First-principles data

- dried amorphous SiO₂ surface with strained, exposed Si and a free OH density of 1.4 nm⁻², surface Si atom (bonded to 4 O, and to F of the adsorbate; 1.5 Å below the adsorbate-free surface's top heavy atom) beside intact adsorbed XeF2, adsorbate coverage of 0.69 per nm²: r2SCAN+rVV10 (remark: one small patch, and a learned potential made the glass; the surface is metastable, as it has a lower form; at best metastable, as a reacted form is lower) shortest bond length Si-O 1.71 Å, longest bond length Si-O 1.73 Å, bond length Si-F (to the adsorbate) 1.78 Å